Computed values

With DFT-PBEsol, we obtain for δ-CsPbI$_{3}$(010) surface (Pnma) (9.5 Å film) a mean distance to the nearest neighbour of 3.180 Å, a distance between the film's outermost nuclei of 7.605 Å and a shortest distance between two atoms of 2.991 Å.
With DFT-PBEsol, we obtain for zinc-blende GaP(110) surface (F$\bar{4}$3m) (13.5 Å film) a mean distance to the nearest neighbour of 2.337 Å, a distance between the film's outermost nuclei of 11.95 Å and a shortest distance between two atoms of 2.317 Å.
With DFT-PBEsol, we obtain for trigonal CSi$_{2}$(10$\bar{1}$0) surface (P$\bar{3}$m1) (8.3 Å film) a mean distance to the nearest neighbour of 1.873 Å, a distance between the film's outermost nuclei of 8.715 Å and a shortest distance between two atoms of 1.821 Å.
Calculations on a nanosheet of monoclinic ZrSnSe$_{4}$ (P2/m) (1 layer) with PBE+D3(BJ) yield a mean distance to the nearest neighbour of 2.699 Å, a height between the outermost atoms of 3.227 Å, a lattice constant a of 3.722 Å and a lattice constant b of 6.702 Å.
With DFT-PBE, we obtain for orthorhombic NbW$_{2}$(010) surface (Cmmm) (4.5 Å film) a mean distance to the nearest neighbour of 2.634 Å, a distance between the film's outermost nuclei of 2.329 Å and a shortest distance between two atoms of 2.553 Å.
Calculations on D022 VPt$_{3}$(100) surface (I4/mmm) (5.8 Å film) with DFT-PBEsol yield a mean distance to the nearest neighbour of 2.670 Å, a distance between the film's outermost nuclei of 3.809 Å and a shortest distance between two atoms of 2.642 Å.
Calculations on the (10-10) surface of Na2LiF3 (P-3m1) (5.5 Å film) with DFT-PBE yield a mean distance to the nearest neighbour of 2.022 Å, a distance between the film's outermost nuclei of 4.334 Å and a shortest distance between two atoms of 1.814 Å.
Calculations on orthorhombic TiVO$_{4}$(100) surface (Cmmm) (9.8 Å film) with DFT-PBE yield a mean distance to the nearest neighbour of 1.869 Å, a distance between the film's outermost nuclei of 8.984 Å and a shortest distance between two atoms of 1.783 Å.